Simulation summary

r2SCAN with HSE06 band edges predicts that a Zn-on-Ge antisite defect ($\mathrm{Zn_{Ge}}$) in stannite Cu$_2$ZnGeSe$_4$ (remark: further charges may be stable) has an unpaired electron count at charge -1 of 1 and an unpaired electron count at charge -2 of 0.00.
r2SCAN with HSE06 band edges gives a Cr-for-Sc substitution ($\mathrm{Cr_{Sc}}$) in half-Heusler ScAuSn an unpaired electron count at charge 0 of 3 and an unpaired electron count at charge -1 of 4.
r2SCAN with HSE06 band edges gives O on F's site in BaSr3F8 (Pm-3m) an unpaired electron count at charge +2 of 1, an unpaired electron count at charge 0 of 1 and an unpaired electron count at charge -1 of 0.00.
r2SCAN+rVV10 with HSE06 band edges predicts that a missing Si atom ($\mathrm{v_{Si}}$) in AgGaSiSe$_4$ (I-4, No. 82) (remark: further charges may be stable) has an unpaired electron count at charge +2 of 0.00, an unpaired electron count at charge +1 of 1, an unpaired electron count at charge 0 of 0.00, an unpaired electron count at charge -1 of 1, an unpaired electron count at charge -3 of 1 and an unpaired electron count at charge -4 of 0.00.
r2SCAN with HSE06 band edges predicts that a La-for-Ba substitution ($\mathrm{La_{Ba}}$) in Ba$_4$B$_2$ON$_4$ (Cmce, No. 64) (site 8f at 0 0.19 0.31) (remark: further charges may be stable) has an unpaired electron count at charge +1 of 0.00 and an unpaired electron count at charge 0 of 1.
r2SCAN with HSE06 band edges gives a Ti-on-Ca antisite defect ($\mathrm{Ti_{Ca}}$) in Ca$_3$Ti$_2$O$_7$ (Cmc2$_1$, No. 36) (site 8b at 0.19 0.24 0.08) (remark: further charges may be stable) an unpaired electron count at charge +2 of 0.00 and an unpaired electron count at charge +1 of 1.
r2SCAN with HSE06 band edges gives an Ag-on-Ta antisite defect ($\mathrm{Ag_{Ta}}$) in AgTaO$_3$ (R-3c, No. 167) (remark: further charges may be stable) an unpaired electron count at charge +3 of 3, an unpaired electron count at charge +2 of 4, an unpaired electron count at charge -2 of 2, an unpaired electron count at charge -3 of 1 and an unpaired electron count at charge -4 of 0.00.
r2SCAN with HSE06 band edges predicts that interstitial Sc ($\mathrm{Sc_{i}}$) in delafossite AgScO$_2$ has an unpaired electron count at charge -3 of 0.00.
r2SCAN with HSE06 band edges gives Fe on Au's site in Au2O3 (Fdd2) an unpaired electron count at charge +1 of 4 and an unpaired electron count at charge 0 of 5.
r2SCAN+rVV10 with HSE06 band edges predicts that a Ni-for-Ge substitution ($\mathrm{Ni_{Ge}}$) in chalcopyrite CdGeAs$_2$ (I-42d, No. 122) has an unpaired electron count at charge 0 of 2 and an unpaired electron count at charge -1 of 3.
r2SCAN with HSE06 band edges predicts that a Sr-on-Li antisite defect ($\mathrm{Sr_{Li}}$) in LiSr$_2$(CN$_2$)Br$_3$ (Fd-3m, No. 227) (remark: further charges may be stable) has an unpaired electron count at charge +1 of 0.00 and an unpaired electron count at charge 0 of 1.
r2SCAN with HSE06 band edges predicts that Li on Zn's site in AgZnVO4 (I-4) (remark: further charges may be stable) has an unpaired electron count at charge 0 of 1 and an unpaired electron count at charge -1 of 0.00.
r2SCAN with HSE06 band edges predicts that a missing As atom ($\mathrm{v_{As}}$) in ordered GaAs$_{0.75}$P$_{0.25}$ (P-43m, No. 215) has an unpaired electron count at charge +3 of 0.00, an unpaired electron count at charge +1 of 0.00, an unpaired electron count at charge -1 of 0.00, an unpaired electron count at charge -2 of 1 and an unpaired electron count at charge -3 of 0.00.
r2SCAN with HSE06 band edges gives a C-for-O substitution ($\mathrm{C_{O}}$) in Gd2S3-type Y$_2$O$_3$ (site 4c at 0.13 0.25 0.78) (remark: further charges may be stable) an unpaired electron count at charge +4 of 0.00, an unpaired electron count at charge +1 of 1, an unpaired electron count at charge 0 of 0.00, an unpaired electron count at charge -1 of 1 and an unpaired electron count at charge -2 of 0.00.
r2SCAN with HSE06 band edges predicts that Ga vacancy in Ag2Ga2SeS3 (C2) (remark: further charges may be stable) has an unpaired electron count at charge +1 of 0.00, an unpaired electron count at charge 0 of 1, an unpaired electron count at charge -2 of 1 and an unpaired electron count at charge -3 of 0.00.
r2SCAN with HSE06 band edges predicts that a N-for-O substitution ($\mathrm{N_{O}}$) in beta-K2SO4-type Ba$_2$SiO$_4$ (site 4c at 0.49 0.25 0.58) has an unpaired electron count at charge +2 of 1, an unpaired electron count at charge +1 of 0.00, an unpaired electron count at charge 0 of 1 and an unpaired electron count at charge -1 of 0.00.
r2SCAN with HSE06 band edges predicts that F at an interstitial site ($\mathrm{F_{i}}$) in HfSiO$_4$ (I4$_1$/amd, No. 141) (remark: further charges may be stable) has an unpaired electron count at charge +1 of 0.00, an unpaired electron count at charge 0 of 1 and an unpaired electron count at charge -1 of 0.00.
r2SCAN with HSE06 band edges gives Ca on Hf's site in HfO2 (Pca21) (remark: further charges may be stable) an unpaired electron count at charge 0 of 0.00, an unpaired electron count at charge -1 of 1 and an unpaired electron count at charge -2 of 0.00.
r2SCAN+rVV10 with HSE06 band edges predicts that a N-for-S substitution ($\mathrm{N_{S}}$) in HgCd$_2$Se$_2$S (Cmc2$_1$, No. 36) has an unpaired electron count at charge 0 of 1 and an unpaired electron count at charge -1 of 0.00.
r2SCAN with HSE06 band edges predicts that a N-on-O antisite defect ($\mathrm{N_{O}}$) in Ag$_3$NSeO$_3$ (R3c, No. 161) has an unpaired electron count at charge 0 of 1 and an unpaired electron count at charge -1 of 0.00.
r2SCAN with HSE06 band edges gives interstitial H in SrCrO4 (I41/a) an unpaired electron count at charge +1 of 0.00 and an unpaired electron count at charge 0 of 1.
r2SCAN+rVV10 with HSE06 band edges gives a C-for-Bi substitution ($\mathrm{C_{Bi}}$) in cubic antiperovskite Sr$_3$BiN an unpaired electron count at charge +1 of 2, an unpaired electron count at charge 0 of 1 and an unpaired electron count at charge -1 of 0.00.
r2SCAN with HSE06 band edges gives a Si-for-vanadium substitution ($\mathrm{Si_{V}}$) in CaV$_2$O$_6$ (C2/m, No. 12) (remark: further charges may be stable) an unpaired electron count at charge 0 of 1 and an unpaired electron count at charge -1 of 0.00.
r2SCAN with HSE06 band edges gives a Sn-for-As substitution ($\mathrm{Sn_{As}}$) in Ta$_4$Co$_5$As$_5$ (I-4, No. 82) (site 8g at 0.09 0.21 0.75) (remark: further charges may be stable) an unpaired electron count at charge 0 of 1 and an unpaired electron count at charge -1 of 0.00.